Calculated properties

With RPBE, we obtain for Ge1 Ir2 Si1 in Pmm2, No. 25 a density of states within about 0.4 eV of the Fermi level of 0.452 states/eV per atom.
Calculations on neutral Al on the Ga site (Al_{Ga}) (site 2 of 2) in Al1 Ga2 In1 O6 in R3, No. 146 (40-site supercell, all Δμ = 0 relative to the elemental phases) with PBEsol yield a formation energy of -2.89 eV.